DFT results

Compound & System & Theory & Remark & Result \\
\hline
SiO2(101) (α-cristobalite, 4.9 Si-H/nm²) & MoOCl4 adsorbed, A = 1.63 nm² per cell & transition-state theory on optB88-vdW//r2SCAN+rVV10 & not checked against measurements & molecular desorption activation energy from the local Arrhenius slope at 250 °C 0.51 eV; base-10 logarithm of the rate constant for desorption of the intact molecule in s⁻¹ at 150 °C 10.6; base-10 logarithm of the rate constant for desorption of the intact molecule in s⁻¹ at 250 °C 11.8; base-10 logarithm of the rate constant for desorption of the intact molecule in s⁻¹ at 350 °C 12.6; base-10 logarithm of the rate constant for desorption of the intact molecule in s⁻¹ at 450 °C 13.1 \\
amorphous Si3N4 with 4.3 NH2 and 4.3 NH per nm² & MoO2Cl2 adsorbed on a full inhibitor layer of 1,2,4-triazole (bound by triazole + NH2* → C2H2N3* + NH3; 3.4 per nm²), 1.16 nm² cell & transition-state theory on optB88-vdW//r2SCAN+rVV10 & not checked against measurements; one patch of a glass that a learned potential made; the slab has a lower form; with estimated vibrations & molecular desorption activation energy from the local Arrhenius slope at 400 °C 1.28 eV; base-10 logarithm of the rate constant for desorption of the intact molecule in s⁻¹ at 250 °C 5.4; base-10 logarithm of the rate constant for desorption of the intact molecule in s⁻¹ at 400 °C 8.2; base-10 logarithm of the rate constant for desorption of the intact molecule in s⁻¹ at 550 °C 9.9 \\
amorphous Al2O3 with 7.2 OH per 100 Å² of surface & pyridine adsorbed, A = 1.11 nm² per cell & transition-state theory on HSE06-D3(BJ)//r2SCAN+rVV10 & not checked against measurements; includes a surface proton's move; one patch of a glass that a learned potential made; the slab has a lower form & molecular desorption activation energy from the local Arrhenius slope at 250 °C 1.32 eV; base-10 logarithm of the rate constant for desorption of the intact molecule in s⁻¹ at 150 °C 1.3; base-10 logarithm of the rate constant for desorption of the intact molecule in s⁻¹ at 250 °C 4.3; base-10 logarithm of the rate constant for desorption of the intact molecule in s⁻¹ at 350 °C 6.4; base-10 logarithm of the rate constant for desorption of the intact molecule in s⁻¹ at 450 °C 7.8 \\
amorphous HfO2 with 6.7 OH per nm², carrying the product of O-H* + RuO4 → O-RuO3(OH)* & H2 adsorbed, A = 1.19 nm² per cell & transition-state theory on HSE06-D3(BJ)//r2SCAN+rVV10 & not checked against measurements; one patch of a glass that a learned potential made & molecular desorption activation energy from the local Arrhenius slope at 250 °C 0.06 eV; base-10 logarithm of the rate constant for desorption of the intact molecule in s⁻¹ at 150 °C 11.9; base-10 logarithm of the rate constant for desorption of the intact molecule in s⁻¹ at 250 °C 12.1; base-10 logarithm of the rate constant for desorption of the intact molecule in s⁻¹ at 350 °C 12.2; base-10 logarithm of the rate constant for desorption of the intact molecule in s⁻¹ at 450 °C 12.2 \\
W(110) (clean surface) & tetrakis(ethylmethylamido)hafnium adsorbed on a full inhibitor layer of butanethiol (bound by BuSH → C4H9* + S* + ½ H2; 2.7 per nm²), A = 1.48 nm² per cell & transition-state theory on rev-vdW-DF2//r2SCAN+rVV10 & not checked against measurements; its electronic state is in doubt; with estimated vibrations & molecular desorption activation energy from the local Arrhenius slope at 250 °C 0.86 eV; base-10 logarithm of the rate constant for desorption of the intact molecule in s⁻¹ at 150 °C 10.2; base-10 logarithm of the rate constant for desorption of the intact molecule in s⁻¹ at 250 °C 12.2 \\
bare Ru(0001) & tricarbonyl(trimethylenemethane)ruthenium adsorbed on a full inhibitor layer of butylamine (bound by BuNH2 → C4H10N* + ½ H2; 2.5 per nm²), 1.57 nm² cell & transition-state theory on r2SCAN+rVV10 & not checked against measurements; it binds more strongly between the inhibitors; with estimated vibrations & molecular desorption activation energy from the local Arrhenius slope at 250 °C 0.52 eV; log10 of the attempt frequency for molecular desorption in s⁻¹ at 250 °C 17.6; base-10 logarithm of the rate constant for desorption of the intact molecule in s⁻¹ at 150 °C 11.4; base-10 logarithm of the rate constant for desorption of the intact molecule in s⁻¹ at 250 °C 12.6 \\
bare Mo(110) & MoO2Cl2 adsorbed on a full inhibitor layer of trimethoxy(phenyl)silane (bound by SiPh(OMe)3 → SiC9H13O3* + ½ H2; 1.3 per nm²), 1.54 nm² cell & transition-state theory on optB88-vdW//r2SCAN+rVV10 & not checked against measurements; with estimated vibrations & molecular desorption activation energy from the local Arrhenius slope at 400 °C 4.23 eV; base-10 logarithm of the rate constant for desorption of the intact molecule in s⁻¹ at 250 °C -22.6; base-10 logarithm of the rate constant for desorption of the intact molecule in s⁻¹ at 400 °C -13.5; base-10 logarithm of the rate constant for desorption of the intact molecule in s⁻¹ at 550 °C -7.7 \\
pristine (100) surface of TiN & hexanethiol adsorbed, A = 1.16 nm² per cell & transition-state theory on rev-vdW-DF2//r2SCAN+rVV10 & not checked against measurements; crowded by its periodic images & molecular desorption activation energy from the local Arrhenius slope at 250 °C 1.04 eV; base-10 logarithm of the rate constant for desorption of the intact molecule in s⁻¹ at 150 °C 6.1; base-10 logarithm of the rate constant for desorption of the intact molecule in s⁻¹ at 250 °C 8.5; base-10 logarithm of the rate constant for desorption of the intact molecule in s⁻¹ at 350 °C 10.1; base-10 logarithm of the rate constant for desorption of the intact molecule in s⁻¹ at 450 °C 11.2 \\